Computed values

(1 0 0)-oriented Ni3GeSe4 surface [I-42m], 5.4 Å thick layer; DFT (r2SCAN); workfunction: 5.00 eV
Ca2Al3 [Fdd2], (100) surface, 7.6 Å film; hybrid DFT (HSE06); workfunction: 3.02 eV
(0 1 0)-oriented Bi2Sr2O2Se3 surface [C2/m], 6.1 Å thick layer; DFT (r2SCAN); workfunction: 3.68 eV
(10-10)-oriented AlLa6Te2 surface [P-62m], 7.5 Å thick layer; hybrid DFT (HSE06); workfunction: 2.86 eV
(1 1 0)-oriented ZnAgAu2 surface [P4/mmm], 8.5 Å thick layer; hybrid DFT (HSE06); workfunction: 4.53 eV
La5NS4 [R-3m], (11-20) surface, 6.0 Å film; DFT (r2SCAN); workfunction: 2.16 eV
(1 0 0)-oriented Ru2Cr surface [C2/m], 18.5 Å thick layer; v2-sregTM; workfunction: 4.51 eV
FePt2Ni [I-4m2], (100) surface, 3.7 Å film; PBEsol+SOC; workfunction: 5.11 eV
(11-20)-oriented Ga2Ce surface [P6/mmm], 6.3 Å thick layer; DFT (PBEsol); workfunction: 3.90 eV
(1 0 0)-oriented GaNiRuV surface [I-4m2], 7.6 Å thick layer; mBEEF; workfunction: 4.75 eV
(1 0 0)-oriented MoWTa surface [I4mm], 12.7 Å thick layer; hybrid DFT (HSE06); workfunction: 4.19 eV
(0 0 1)-oriented Zn2Au2Ti surface [Cmcm], 8.6 Å thick layer; rev-vdW-DF2; workfunction: 4.67 eV
(1 0 0)-oriented AlAu4 surface [I4/m], 10.8 Å thick layer; hybrid DFT (HSE06) (remark: doubtful); workfunction: 4.97 eV
(1 0 1)-oriented ZnIr2Sc3 surface [P4/mmm], 12.1 Å thick layer; HSE12; workfunction: 3.77 eV
In3ZrHf2, (010)-oriented film, ~13 Å thick ({110} of the parent tetragonal lattice), outermost In replaced by Cd; DFT (PBEsol); workfunction: 3.97 eV
(11-20)-oriented Pt6Ba2SiAs surface [R-3m], 6.7 Å thick layer; DFT (PBEsol); workfunction: 4.42 eV
(1 0 0)-oriented Zn2Ca2Sr surface [I4/mmm], 9.8 Å thick layer; DFT (r2SCAN); workfunction: 2.73 eV
(0 1 0)-oriented Nb3Ta10 surface [P-1], 16.2 Å thick layer; hybrid DFT (HSE06); workfunction: 3.85 eV
(0 0 1)-oriented AlAg surface [Fd-3m], 10.0 Å thick layer; DFT (r2SCAN); workfunction: 4.40 eV
V2Pt3 [I4/mmm], (110) surface, 3.8 Å film; HSEsol; workfunction: 4.98 eV
HfSb2 [Pnnm], (010) surface, 11.2 Å film; hybrid DFT (HSE06); workfunction: 4.38 eV
(0 1 0)-oriented In5Se surface [Cm], 3.8 Å thick layer; DFT (PBEsol) (remark: doubtful: the cells may differ in a second way, such as a distortion that only some of them made, so their differences needn't come from the stated change); workfunction: 4.23 eV
In3GaSe3S, Pb substituting for Ga in a sheet, 1 in 4; r²SCAN+rVV10; workfunction: 5.09 eV
Hf4C3N, (110) film, about 11 Å thick ({100} on the underlying cubic axes); DFT (PBEsol); workfunction: 3.51 eV